Simulation summary

[r²SCAN] PtPdSi [I-4m2], neutral Pt vacancy, 24-atom cell: mean outward shift of the defect site's first shell of neighbours = 0.022 Å, largest shift of a host atom = 0.073 Å
[GGA-PBEsol] WPtPd [Imm2], neutral tungsten on the palladium site, -1.2% biaxial strain in the (001) plane of the ordered structure, 27-atom supercell: mean outward shift of the defect site's first shell of neighbours = -0.009 Å, largest shift of a host atom = 0.030 Å
[GGA-PBE] K3CO3F [R-3c], neutral F vacancy, 32-atom cell: mean outward shift of the defect site's first shell of neighbours = 0.058 Å, largest shift of a host atom = 0.062 Å
[GGA-PBEsol] Zr6P2O [C2/m], neutral vacant phosphorus site, 27-atom simulation cell: mean outward shift of the defect site's first shell of neighbours = -0.012 Å, largest shift of a host atom = 0.152 Å
[rVV10] AlB5N6 [Cm], neutral N vacancy (site 6 of 6), 36-atom cell: mean outward shift of the defect site's first shell of neighbours = 0.010 Å, largest shift of a host atom = 0.362 Å
[GGA-PBE] silver tantalate (AgTaO3) [R-3c], neutral tantalum on the silver site, 30-atom simulation cell: mean outward shift of the defect site's first shell of neighbours = -0.374 Å, largest shift of a host atom = 0.644 Å
[PBE+D3(BJ)] orthorhombic mercuric oxide, neutral vacant mercury site, 32-atom simulation cell: mean outward shift of the defect site's first shell of neighbours = 0.887 Å, largest shift of a host atom = 1.008 Å
[GGA-PBE] ordered Cd0.5Hg0.25Zn0.25Te [I-4], neutral mercury on the cadmium site (site 1 of 2), 40-atom simulation cell: mean outward shift of the defect site's first shell of neighbours = 0.011 Å, largest shift of a host atom = 0.011 Å
[GGA-PBEsol] zinc gallate spinel, neutral gallium on the zinc site, 28-atom simulation cell: mean outward shift of the defect site's first shell of neighbours = -0.058 Å, largest shift of a host atom = 0.059 Å
[GGA-PBE] ordered CdS0.25Se0.25Te0.5 [P3m1], neutral vacant cadmium site (next to 4 Te), 32-atom simulation cell: mean outward shift of the defect site's first shell of neighbours = -0.287 Å, largest shift of a host atom = 0.292 Å
[PBE+D3(BJ)] ordered AlTe0.5Se0.5 [R3m], neutral vacant tellurium site, 28-atom simulation cell: mean outward shift of the defect site's first shell of neighbours = -0.438 Å, largest shift of a host atom = 0.525 Å
[r²SCAN] Zr3CN [R3c], neutral vacant carbon site, 30-atom simulation cell: mean outward shift of the defect site's first shell of neighbours = 0.054 Å, largest shift of a host atom = 0.091 Å
[GGA-PBE] ordered TiSi0.75Ge0.25 [Fmmm], neutral vacant titanium site (site 2 of 2), 32-atom simulation cell: mean outward shift of the defect site's first shell of neighbours = -0.028 Å, largest shift of a host atom = 0.128 Å
[rev-vdW-DF2] WMo2S4Se2 [P3m1], neutral vacant molybdenum site (next to 6 S), 36-atom simulation cell: mean outward shift of the defect site's first shell of neighbours = 0.009 Å, largest shift of a host atom = 0.055 Å
[GGA-PBEsol] CaHg [Cmmm], neutral vacant mercury site, 32-atom supercell at +1% (110) epitaxial strain: mean outward shift of the defect site's first shell of neighbours = 0.012 Å, largest shift of a host atom = 0.022 Å
[GGA-PBEsol] gahnite (zinc aluminate), neutral zinc on the aluminum site, 28-atom simulation cell: mean outward shift of the defect site's first shell of neighbours = 0.107 Å, largest shift of a host atom = 0.124 Å